DFT results

Q: What does optB88-vdW//rev-vdW-DF2 give for splitting of chemisorbed AlH(CH$_{3}$)Cl into adsorbed Al(CH$_{3}$)Cl and a hydrogen adatom on Al-terminated Al$_{3}$Ta(110) (remark: this method puts whole depositions too far uphill)?
A: The reaction energy (each species adsorbed separately) is 0.66 eV.

Q: What does HISS give for the $\mathrm{Br_{O}}$ defect in sapphire (Al$_{2}$O$_{3}$) (spin magnetic moments of 1 and 0 μB in charge states +2 and +1, respectively, metastable in charge state +2) (remark: one charge is never the lowest (negative U); the carrier changes its orbital on the way; one vibration describes it poorly; such barriers missed their lab check, and real ones can be far lower)?
A: The classical capture barrier from the configuration-coordinate curves (hole capture at charge +1) is 0.14 eV and the Marcus capture barrier (hole capture at charge +1) is 0.17 eV.

Q: What does B2GP-PLYP-D3(BJ)//ωB97X-D3(BJ) give for the gas-phase dissociation Ru(CO)3(py) → Ru(CO)2(py) + CO (py: pyridine) (remark: not checked against measurements)?
A: The bond dissociation energy at 0 K is 1.77 eV.

Q: What does HISS give for interstitial O in amorphous In-Ga-Zn-O with an In:Ga:Zn atomic ratio of 5:1:6 (at a site where it rests at charge 0 as a peroxide ion, with O bonded to Zn at 2.15 Å, In at 2.26 Å, Zn at 2.45 Å, and O bonded to Zn at 2.01 Å, In at 2.23 Å, Ga at 2.32 Å) (remark: a learned potential made the glass; not checked against measurements, and a related check on crystals missed; one site in one model)?
A: The transition level below conduction band (0/-2) is 0.76 eV and the transition level above valence band (0/-2) is 2.26 eV.

Task: estimate the r²SCAN+rVV10 result for the band of the umbrella of CH3 bonded to Si (3 modes per cell) at the reacting site after the step O-H* + SiMe3(NMe2) → O-SiMe3* + HNMe2 on hydroxylated (111) facet of bixbyite-structured In$_{2}$O$_{3}$ with 3.4 bridged OH groups/nm² (A$_{cell}$ = 1.8 nm²) (remark: such values missed their lab check in r2SCAN+rVV10; noisy force constants; the product may have lower forms).
Answer: harmonic wavenumber of the band's lowest mode 1244 cm-1, harmonic wavenumber of the band's highest mode 1269 cm-1, harmonic wavenumber (as seen by a field normal to the surface) 1259 cm-1 and harmonic wavenumber (as seen by a field parallel to the surface) 1249 cm-1

Q: What does LAK with a full core hole on r²SCAN geometries give for an O atom (of a hydroxyl; neighbours In at 2.23 Å (which has 5 O), In at 2.26 Å (6 O), In at 2.31 Å (5 O); H at 0.995 Å; 1.0 Å from the defect) at interstitial H (charge +1; as a hydroxyl; nearest metals In at 2.6 Å, In at 2.6 Å, In at 2.7 Å, Ga at 2.8 Å and In at 3.0 Å) in non-crystalline In–Ga–Zn oxide with [In]:[Ga]:[Zn] = 4:2:3 (1 eV smearing, energy calibration from the experimental ZnO peak position) (remark: such values missed their lab check; a learned potential made the glass)?
A: The onset of the O K-edge absorption (where the cross-section reaches 0.25 Mb) is 533.17 eV, the centroid of the O K-edge absorption (over 528 to 548 eV) is 539.32 eV, the peak energy of the O K-edge absorption (1st of 3 peaks) is 534.3 eV, the peak energy of the O K-edge absorption (2nd of 3 peaks) is 537.5 eV and the peak energy of the O K-edge absorption (3rd of 3 peaks) is 545.3 eV.

Q: What does binary-encounter-Bethe (BEB) theory on Hartree-Fock orbitals with an ωB97M-V threshold give for gaseous TiCp2Me (name: bis(cyclopentadienyl)(methyl)titanium) (remark: not checked against measurements; Hartree-Fock's electronic state may differ from DFT's)?
A: The total electron-impact ionization cross section at 8 eV is 0.584 Å², the total electron-impact ionization cross section at 10 eV is 1.65 Å², the total electron-impact ionization cross section at 12 eV is 3.48 Å², the total electron-impact ionization cross section at 15 eV is 6.21 Å², the total electron-impact ionization cross section at 20 eV is 12.1 Å² and the total electron-impact ionization cross section at 30 eV is 20.7 Å².

Task: estimate the PBEsol ΔSCF on r²SCAN+rVV10 geometries result for a C atom (in C13H17HfO; bonded to 3 C and Hf; one of 2 alike) of the adsorbed product of the step N-H* + Hf(MeCp)2Me(OMe) → N-Hf(MeCp)2(OMe)* + CH4 on β-Si$_{3}$N$_{4}$(0001) termination carrying 6.0 NH$_{2}$ + 6.0 NH per nm² (adsorbed at a surface density of 0.67 × 10¹⁴ per cm²) (remark: its lab check passed, but had no case like this; the product may have lower forms).
Answer: core-level C 1s binding energy (from the vacuum level of the adsorbate-free surface, calibrated to one measured line) 289.16 eV

Q: What does rev-vdW-DF2 give for the band of the Si-O stretch of OH bonded to Si (mixed with the bend of OH bonded to Si; motion of the slab's own bonds; the lower in wavenumber of 2 such; 2 modes per cell) at the reacting site before the step O-MoCl4* + H2O → O-MoCl3(OH)* + HCl (earlier: MoCl5 binds at O-H and loses Cl as HCl) on α-cristobalite SiO2(101) with 4.9 single silanols per nm² (1.6 nm² cell) (remark: not checked against measurements)?
A: The infrared intensity (per cell, field normal to the surface) is 17 km/mol.

Task: estimate the rev-vdW-DF2 result for tBuCOOH adsorbed on bare θ-TaN(0001), ending in Ta (coverage 1.12 per nm², intact) (remark: the surface is metastable, as it has a lower form; at best metastable, as a reacted form is lower in r2SCAN+rVV10).
Answer: shortest bond from adsorbate C to surface Ta 2.21 Å

Q: What does transition-state theory on rev-vdW-DF2//r²SCAN+rVV10 give for tricarbonyl(trimethylenemethane)ruthenium adsorbed on a full inhibitor layer of butanethiol (bound by BuSH + OH* → C4H9S* + H2O; 3.1 per nm²) on amorphous Ta$_{2}$O$_{5}$ with 4.7 OH per 100 Å² of surface (10 Pa gas pressure, 1.27 nm² cell) (remark: not checked against measurements; one patch of a glass that a learned potential made; the slab has a lower form; with estimated vibrations)?
A: The log10 of the equilibrium fractional coverage by the intact molecule, ignoring reactions (250 °C) is -9.1.

Task: estimate the HSE06 on r²SCAN geometries result for Ge-doped InGaZnO$_{4}$ (R3m, 25% of Zn sites substituted, 3.1×10²¹ cm⁻³) (crystal with separate Ga and Zn layers, neutral dopants in a periodic supercell, undoped r2SCAN lattice parameters, without SOC) (remark: this method missed its lab check).
Answer: optical effective mass along c (undoped host with as many electrons in rigid bands) 1.05 m_e and optical effective mass perpendicular to c (undoped host with as many electrons in rigid bands) 0.673 m_e